Computed values

According to r²SCAN+rVV10, an individual Hf atom on an uncovered ZrN(100) substrate (remark: the program warned about an electronic state) has a shortest interatomic distance to N at the equilibrium adsorption site (lowest in energy) of 2.03 Å, a perpendicular height over the clean surface's highest atom, in the most favorable site of 1.99 Å, a Bader charge at the most stable site of 0.14 e and an absolute Hirshfeld spin moment of the adatom at its most stable site of 0.87 Bohr magnetons.
At the r²SCAN+rVV10 level, a single Y adatom on bare AlN(10-10) shows a shortest interatomic distance to N at the equilibrium adsorption site (lowest in energy) of 2.19 Å, a perpendicular height over the clean surface's highest atom, in the most favorable site of 1.73 Å, a Bader charge at the most stable site of 1.31 e and an absolute Hirshfeld spin moment of the adatom at its most stable site of 0.34 Bohr magnetons.